Calculated properties

compound, symmetry, case, theory, remark, result
L12 TaRh3, -, "(111) slab, t_film = 6.7 Å", optPBE-vdW, doubtful: it includes the strain energy of another functional's geometry, surface energy 2.54 J m⁻²
DyCu4Al8, C2/m, "Pd substitutional on Cu, 1 of 8 replaced", DFT (PBEsol), -, lattice parameter a 10.14 Å; unit cell dimension b 8.736 Å; unit-cell edge length c 5.126 Å; avg. dopant–NN distance (10 neighbors) 2.620 Å; volume change per atom 0.815 %
PtCu4, I4/m, "(001) slab, t_film = 3.7 Å", DFT (r2SCAN), -, mean nearest-neighbour (NN) spacing 2.505 Å; height difference between the highest and lowest nuclei in the film 1.743 Å; shortest interatomic distance 2.496 Å
Ru4RhNi, P3m1, "(11-20) surface, 5.3 Å film", DFT (PBEsol), -, total magnetic moment per atom 0.16 μB/atom
Rh3NiZn4, P4/mmm, -, hybrid DFT (HSE06), -, K0 175 GPa
Mg4Zr5, I4/mmm, -, EAM (force field), -, wavenumber of the lowest-lying optical phonon at the Brillouin zone centre (negative if imaginary) 118.6 cm-1
Pd2AgSn, P4/mmm, -, mBEEF, -, DOS within ~0.4 eV of EF 0.470 states/eV per atom
CaZnAs, C2/m, "(010) slab, t_film = 12.6 Å", hybrid DFT (HSE06), -, electron affinity 2.59 eV
Mn3Al9Ga, Cc, pair in the far arrangement, DFT (PBEsol), -, DOS within ~0.4 eV of EF 0.522 states/eV per atom; spin polarization P close to the Fermi level 8.53 %; total spin magnetic moment of the cell 3.926 μB; highest spin moment of any atom 0.921 μB; defect pairing energy (negative when pairing is favourable) 0.008 eV
Fe2Sn13, P-1, -, DFT (LDA), -, calculated band-gap energy 0.00 eV
HfGeO4, C2/c, "B substituting for Ge, 1 in 4", vdW-DF-C09, -, total spin magnetic moment of the cell 1 μB; highest spin moment of any atom 0.156 μB
In3Al2NP4, Cm, "Hg substitutional on Al (next to 4 P), 1 of 6 replaced", DFT (PBEsol), -, calculated energy gap between occupied and unoccupied states 0.000 eV
Ti10B3C3Si4, P2/m, -, DFT (r2SCAN), -, cell volume per atom 12.9 Å^3/atom
U3As4, I-43d, "neutral U vacancy, 28-atom cell, As-rich", mBEEF, doubtful: it includes the strain energy of another functional's geometry, E_form 1.14 eV
Ta7W, Cmmm, -, SevenNet-l3i5 (machine-learned potential), -, cell volume per atom 18.1 Å^3/atom
NaHClBr, Cm, -, DFT (LDA), -, CBM effective mass 0.39 m_e
Hf6Zr2Mn, P-62m, "neutral antisite Hf on the Zr sublattice, 27-atom supercell", DFT (LDA), -, DOS within ~0.4 eV of EF 1.171 states/eV per atom
PtCuAl, P-3m1, "(11-20) slab, t_film = 4.2 Å", vdW-DF2, doubtful: it includes the strain energy of another functional's geometry, surface energy 0.86 J m⁻²
ZrRuAl, P31m, "Zn substitutional on Al, 1 of 9 replaced", DFT (PBEsol), -, DOS within ~0.4 eV of EF 0.694 states/eV per atom
Cd2Zn3STe4, Cm, "neutral H interstitial, 40-atom cell, from the pure elements", hybrid DFT (HSE06), doubtful: it includes the strain energy of another functional's geometry, E_form 1.18 eV
Y3Sc2AlN6, C2/m, "(010) slab, t_film = 4.9 Å", DFT (r2SCAN), -, mean nearest-neighbour (NN) spacing 2.188 Å; height difference between the highest and lowest nuclei in the film 3.304 Å; shortest interatomic distance 2.117 Å
BeCd3Se4, P-43m, "Ga substituting for Cd, 1 in 12", r2SCAN+rVV10, -, substitutional energy 1.33 eV
MgRhPdGa, F-43m, "neutral Ga-on-Pd antisite, 32-atom cell", SCAN, -, DOS within ~0.4 eV of EF 0.412 states/eV per atom
HfSnSe2Te2, C2/m, "(100) slab, t_film = 12.4 Å", DFT (r2SCAN), -, DOS within ~0.2 eV of EF 0.306 states/eV per atom
CaLaAgTe3, P2_1/m, -, DFT (PBEsol), -, calculated band-gap energy 0.55 eV
BaVF6, R-3m, "(11-20) slab, t_film = 3.7 Å", DFT (PBEsol), -, ionisation energy 5.26 eV
ZrNbCo4, F-43m, "neutral Nb monovacancy, 24-atom supercell", hybrid DFT (HSE06), -, DOS within ~0.4 eV of EF 0.422 states/eV per atom; spin polarization P close to the Fermi level 34.82 %; total spin magnetic moment of the cell 23.04 μB; highest spin moment of any atom 2.118 μB
Sn3SSe5, P31m, -, rev-vdW-DF2, -, C33 28.33 GPa; C44 9.80 GPa; polycrystalline Poisson's ratio ν (Hill average) 0.260
MgZn4Se5, I-4, "neutral Se vacancy (next to 4 Zn), 30-atom cell, from the pure elements", MACE-MPA-0+D3(BJ) (machine-learned potential), -, E_form 3.80 eV
ScHfAu4, P4/mmm, "(110) slab, t_film = 9.9 Å", mBEEF, "doubtful: the k-mesh, or the interpolation on it, may be too coarse", DOS within ~0.2 eV of EF 0.549 states/eV per atom
ScZrRuIn, P4mm, "(110) surface, 6.8 Å film", DFT (r2SCAN), -, E_vac − EF 4.09 eV
CaZrN2, R-3m, "neutral interstitial H, 28-atom cell, chemical potentials of the pure elements", DFT (LDA), doubtful: it includes the strain energy of another functional's geometry, E_form 0.19 eV